| Crystal | Symmetry | Case | Method | Bond distance r_In–As (bond with the largest elongation, shear strain 0%) [Å] | Bond distance r_In–As (bond with the largest elongation, shear strain 1.4%) [Å] | Bond distance r_In–As (bond with the largest elongation, shear strain 3.5%) [Å] | Bond distance r_In–As (bond with the largest elongation, shear strain 7%) [Å] | Bond distance r_In–As (bond with the largest elongation, shear strain 10.5%) [Å] | Bond distance r_In–As (bond with the largest elongation, shear strain 14%) [Å] |
|---|---|---|---|---|---|---|---|---|---|
| InAs | F-43m | under a constant hydrostatic pressure of 4 GPa, in shear on (111) along [11-2], other stresses relaxed, stress and strain counted from the hydrostatic state | r²SCAN | 2.593 | 2.595 | 2.597 | 2.601 | 2.605 | 2.609 |